formula, space group, case, functional, remark, formation energy E_f [eV]
ordered In0.5Ga0.125Al0.375Sb, Fmm2, "point defect Al_{In}^{×}, relative to the pure elements, supercell of 32 atoms", PET-OMAD-S (machine-learned potential), -, -0.1
MoCo2Ni, I4/mmm, "neutral Ni vacancy, 32-atom cell, from the pure elements", SevenNet-0 (machine-learned potential), "doubtful: the cells may differ in a second way, such as a distortion that only some of them made, so their differences needn't come from the stated change", 1.8
Hf2Ru6C, Fm-3m, "point defect V_{Ru}^{×}, relative to the pure elements, supercell of 36 atoms", DFT (PBEsol), -, 2.1
Pt3Au2, P-3m1, "neutral Au vacancy, 35-atom cell, Au-rich", hybrid DFT (HSE06), doubtful: it includes the strain energy of another functional's geometry, 0.7
SrPdRhGe2, P4/nmm, "point defect V_{Sr}^{×}, relative to the pure elements, supercell of 30 atoms", SevenNet-l3i5 (machine-learned potential), -, 2.8
Rb4AuBr3, Cmmm, "point defect V_{Rb}^{×} (next to 1 Au and 5 Br), relative to the pure elements, supercell of 32 atoms", AM05, doubtful: it includes the strain energy of another functional's geometry, 4.3
Sr2ZnGa4Ge3, P-4m2, "point defect Ge_{Ga}^{×} (site 3 of 3), relative to the pure elements, supercell of 30 atoms", PET-MAD-S 1.6 (machine-learned potential), -, 0.4
ordered KSbSe0.5Te1.5, P1, "point defect Se_{Te}^{×} (site 2 of 3), relative to the pure elements, supercell of 32 atoms", PET-OMat-S (machine-learned potential), -, -0.4
Pt2CuAl, I4/mmm, "point defect V_{Cu}^{×}, relative to the pure elements, supercell of 32 atoms", AM05, doubtful: it includes the strain energy of another functional's geometry, 1.0
Ti3SiO8, Cm, "point defect V_{O}^{×} (site 5 of 8), relative to the pure elements, supercell of 36 atoms", DFT (r2SCAN), -, 5.5
GaB4P4Sb, I-4, "point defect V_{Sb}^{×}, relative to the pure elements, supercell of 40 atoms", DFT (LDA), doubtful: it includes the strain energy of another functional's geometry, 4.2
AuNi5Se8, F-43m, "neutral Se vacancy (next to 4 Ni), 28-atom cell, from the pure elements", DFT (r2SCAN), -, 1.7
Mg3Y3Au2Al, P-62m, "point defect Mg_{i}^{×}, relative to the pure elements, supercell of 27 atoms", SevenNet-0 (machine-learned potential), -, 2.0
Mg7In, C2/m, "neutral In vacancy, 32-atom cell, In-rich", mBEEF, doubtful: it includes the strain energy of another functional's geometry, 1.6
LaMnSi, P4/nmm, "point defect La_{Mn}^{×}, relative to the pure elements, supercell of 24 atoms", MACE-MPA-0 (machine-learned potential), -, 2.4
Ti4MoSi3, Cmmm, "point defect V_{Si}^{×} (next to 1 Mo, 3 Si and 8 Ti), relative to the pure elements, supercell of 32 atoms", r2SCAN+D3(BJ), -, 2.3